Simulation summary

1. In5Ga3 (Fmmm): PBEsol ΔEf 0.04 eV per atom
2. orthorhombic ScGeSe3 (Cmc21, #36): vdW-DF2 ΔEf -0.94 eV per atom
3. LaMoO4 (I41/amd): MS0 (remark: doubtful: it includes the strain energy of another functional's geometry) ΔEf -2.78 eV per atom
4. orthorhombic ordered InAs0.4Sb0.6 (Imm2, #44): HSE06 (remark: doubtful: it includes the strain energy of another functional's geometry) ΔEf -0.27 eV per atom
5. TaCoGe (P-43m): MACE-MPA-0 (machine-learned potential) ΔEf -0.14 eV per atom
6. orthorhombic Mo8W3Nb (Cmmm, #65): r²SCAN+SOC ΔEf -0.03 eV per atom
7. tetragonal CoFe7 (I4/mmm, #139): HSE06 (remark: doubtful: it includes the strain energy of another functional's geometry) ΔEf -0.08 eV per atom
8. orthorhombic InAgSe2: rMS-RPBEl (remark: doubtful: it includes the strain energy of another functional's geometry) ΔEf -0.34 eV per atom [observed: InAgSe2 (I-42d): formation enthalpy = -241.8 kJ/mol]
9. TiRu2NiAlSi (I4mm): BEEF-vdW (remark: doubtful: it includes the strain energy of another functional's geometry) ΔEf -0.64 eV per atom
10. orthorhombic HfSc3 (Pmmn, #59): HSE06 ΔEf 0.02 eV per atom
11. ZnCd3Ta2N6 (C2/m): vdW-DF-C09 (remark: doubtful: it includes the strain energy of another functional's geometry) ΔEf -0.62 eV per atom
12. monoclinic PbK2Ge2Se4 (C2/m, #12): r2SCAN ΔEf -0.75 eV per atom
13. trigonal Sc2S3 (P-3m1, #164): rMS-RPBEl (remark: doubtful: it includes the strain energy of another functional's geometry) ΔEf -1.84 eV per atom [observed: Sc2S3 (Fddd): formation enthalpy = -1171.5 kJ/mol (298 K)]
14. CdHg3ZnSe5 (Imm2): PET-MAD-S 1.6 (machine-learned potential) ΔEf -0.47 eV per atom
15. tetragonal CuTbSb2 (P4/nmm, #129): MACE-MPA-0 (machine-learned potential) ΔEf -0.63 eV per atom
16. monoclinic ordered Cs0.5Rb0.5NaCuP (Pm, #6): WC ΔEf -0.33 eV per atom
17. rhombohedral InCu2Ag2 (R-3m, #166): r²SCAN+D3(BJ)-ATM (remark: doubtful: it includes the strain energy of another functional's geometry) ΔEf 0.19 eV per atom
18. orthorhombic Sc4CSeS2 (Cmmm, #65): PBEsol ΔEf -1.69 eV per atom
19. triclinic RbP2H3O6 (P-1, #2): SevenNet-l3i5 (machine-learned potential) ΔEf -1.71 eV per atom
20. monoclinic BiAlSe (P21/m, #11): GAM (remark: doubtful: it includes the strain energy of another functional's geometry) ΔEf 0.03 eV per atom
21. monoclinic PtI3 (C2/c, #15): PET-OMat-S+D3(BJ) (machine-learned potential) ΔEf -0.45 eV per atom [observed: Pt2I6 (phase not stated): formation enthalpy = -168 kJ/mol]
22. monoclinic ZrSSe (Cm, #8): BEEF-vdW (remark: doubtful: it includes the strain energy of another functional's geometry) ΔEf -1.47 eV per atom
23. monoclinic PdHfSi (P21/m, #11): rev-vdW-DF2 (remark: doubtful: it includes the strain energy of another functional's geometry) ΔEf -0.97 eV per atom
24. Ti3CN2 (P4/nmm): MS1 (remark: doubtful: it includes the strain energy of another functional's geometry) ΔEf -1.50 eV per atom